DFT results

Hf2ZrCN2 in P3m1 | r2SCAN meta-GGA | energy of formation -1.7 eV/atom